Computed values

Q: What does r2SCAN+rVV10 give for a t-HfO2 (101) slab in vacuum (P42/nmc, 5 cation layers) (indices w.r.t. 3.6×3.6×5.2 Å cell, O swapped for 2 F on both sides, 4× per side per 45 Å²) (remark: not checked against measurements; it may have no barrier to the lower form; only metastable)?
A: The surface stress σ_s parallel to the 7.13 Å side of the cell (+ tensile, − compressive) is 1.28 N/m, the surface stress τ transverse to the 7.13 Å unit-cell edge (τ > 0 tensile) is 0.58 N/m and the unsigned shear surface stress along the cell's 7.13 Å side is 0.16 N/m.